Simulation summary

formula; space group; system; theory; result
Sr3HfSn2O9; Cmmm; at 2 GPa; PET-MAD-S 1.6 (machine-learned potential); V/N 13.4 Å3/atom
BiCl3; -; two-dimensional crystal, uniaxial strain εyy = +1.6%, y in-plane and ⊥ shortest lattice vector; GGA-PBE; "⟨dNN⟩ 2.752 Å; thickness between the outermost atoms 3.134 Å; shortest bond length from Cl to its first coordination sphere 2.751 Å; longest Cl bond length in the first coordination shell 2.756 Å; in-plane strain perpendicular to the loading direction -0.937 %"